First-principles data

We ran RPBE on rescaled r²SCAN geometries on the point defect S_{i} in tantalum nitride (TaN) in P-6m2, no. 187 (S kicks out one N and occupies its site, S2 partial pressure of 1 bar, neglecting compound formation) (remark: not checked against measurements; the small cell strains the interstitial, raising its energy) and found that its log₁₀ ceq (dissolved S atoms per host atom, T = 100 °C) is -86.8, its log₁₀ ceq (dissolved S atoms per host atom, T = 400 °C) is -50.4 and its log₁₀ ceq (dissolved S atoms per host atom, T = 800 °C) is -33.4.
When the point defect S_{i} in platinum (Pt) in Fm-3m, no. 225 (H2S/H2 atmosphere at 1 bar per gas, in the absence of compound formation) is calculated with r²SCAN+rVV10 on rescaled r²SCAN geometries (remark: not checked against measurements; run without spin, though r2SCAN would give the crystal moments; the small cell strains the interstitial, raising its energy), the log₁₀ ceq (dissolved S atoms per host atom, T = 100 °C) is -38.0, the log₁₀ ceq (dissolved S atoms per host atom, T = 400 °C) is -22.3 and the log₁₀ ceq (dissolved S atoms per host atom, T = 800 °C) is -14.8.
When the point defect S_{i} in dimolybdenum carbide (Mo2C) in Pbcn, no. 60 (S kicks out one C and occupies its site, S2 partial pressure of 1 bar, neglecting compound formation) is calculated with r²SCAN+rVV10 on rescaled r²SCAN geometries (remark: not checked against measurements; the lowest interstitial has a host atom off its site, which may take a high barrier to reach; in the undisturbed crystal it would dissolve less, bind to vacancies more strongly and perhaps move faster), the log₁₀ ceq (dissolved S atoms per host atom, T = 100 °C) is -35.6, the log₁₀ ceq (dissolved S atoms per host atom, T = 400 °C) is -22.0 and the log₁₀ ceq (dissolved S atoms per host atom, T = 800 °C) is -15.6.
We ran r²SCAN+rVV10 on rescaled r²SCAN geometries on interstitial S in PtAl2 in Fm-3m (S takes a site of Pt and pushes that atom out, under 1 bar each of H2S and H2, if no compound forms) (remark: not checked against measurements; the lowest interstitial has a host atom off its site, which may take a high barrier to reach; in the undisturbed crystal it would dissolve less, bind to vacancies much more strongly and perhaps move faster; beyond the dilute limit, so only a formal value) and found that its log₁₀ ceq (dissolved S atoms per host atom, T = 100 °C) is 1.4, its log₁₀ ceq (dissolved S atoms per host atom, T = 400 °C) is 0.0 and its log₁₀ ceq (dissolved S atoms per host atom, T = 800 °C) is -0.5.
We ran PBEsol on rescaled r²SCAN geometries on the point defect S_{i} in titanium trialuminide (TiAl3) in I4/mmm, no. 139 (H2S/H2 atmosphere at 1 bar per gas, in the absence of compound formation) (remark: not checked against measurements) and found that its log₁₀ ceq (dissolved S atoms per host atom, T = 100 °C) is -27.1, its log₁₀ ceq (dissolved S atoms per host atom, T = 400 °C) is -16.4 and its log₁₀ ceq (dissolved S atoms per host atom, T = 800 °C) is -11.3.